First-principles data

Task: estimate the r2SCAN result for PdAuAl [P-62m].
Answer: average QTAIM atomic volume of Pd 18.6 Å3, average QTAIM atomic volume of Au 21.4 Å3 and average QTAIM atomic volume of Al 6.2 Å3

Q: What does r2SCAN+rVV10 give for C14H12N2NiO4 [P21/c]?
A: The average QTAIM atomic volume of N is 10.7 Å3, the average QTAIM atomic volume of H is 5.9 Å3, the average QTAIM atomic volume of Ni is 11.4 Å3, the average QTAIM atomic volume of C is 10.2 Å3 and the average QTAIM atomic volume of O is 14.4 Å3.

Q: What does r2SCAN give for Y3Mg3Rh2Au [P-62m, no. 189]?
A: The average QTAIM atomic volume of Y is 16.8 Å3, the average QTAIM atomic volume of Mg is 7.5 Å3, the average QTAIM atomic volume of Rh is 37.8 Å3 and the average QTAIM atomic volume of Au is 42.5 Å3.

Q: What does r2SCAN give for Ag6RhF12 [R-3, no. 148]?
A: The average QTAIM atomic volume of Ag is 17.5 Å3, the average QTAIM atomic volume of Rh is 11.5 Å3 and the average QTAIM atomic volume of F is 13.3 Å3.

Task: estimate the r2SCAN result for Zr3Ni4Ge2Si2 [Immm].
Answer: average QTAIM atomic volume of Zr 13.5 Å3, average QTAIM atomic volume of Ni 13.0 Å3, average QTAIM atomic volume of Ge 19.4 Å3 and average QTAIM atomic volume of Si 14.1 Å3

Task: estimate the r2SCAN result for Ca3Pt2Zn [Pnma].
Answer: average QTAIM atomic volume of Ca 15.1 Å3, average QTAIM atomic volume of Pt 39.1 Å3 and average QTAIM atomic volume of Zn 19.6 Å3

Q: What does r2SCAN give for Ba2MnSe2F2 [P-4m2, no. 115]?
A: The average QTAIM atomic volume of Ba is 24.8 Å3, the average QTAIM atomic volume of Mn is 15.2 Å3, the average QTAIM atomic volume of Se is 37.0 Å3 and the average QTAIM atomic volume of F is 14.9 Å3.

Q: What does r2SCAN+rVV10 give for CsKSiTeS2 [C2/m]?
A: The average QTAIM atomic volume of Cs is 38.8 Å3, the average QTAIM atomic volume of K is 23.5 Å3, the average QTAIM atomic volume of Si is 8.8 Å3, the average QTAIM atomic volume of Te is 53.1 Å3 and the average QTAIM atomic volume of S is 37.3 Å3.